formula & case & functional & remark & reaction energy for cluster(N) → cluster(N−1) + isolated adatom, all adsorbed [eV] \\
\hline
a 5-atom Au cluster on α-cristobalite SiO2(101) with 4.9 single silanols per nm² & lowest form found, unreacted with the surface & rev-vdW-DF2 & the same calculation in r2SCAN+rVV10 missed its lab check; may include a change of the surface itself & 1.60 \\
5-atom Zn cluster on bare Ti-terminated TiN(111) & most stable cluster geometry obtained, surface reaction not included & PBEsol & the same calculation in r2SCAN+rVV10 missed its lab check; includes a change of the slab's own moment; a larger cell may hold a lower, longer shape; the program warned about an electronic state; the slab's magnetism may be an artefact & 0.38 \\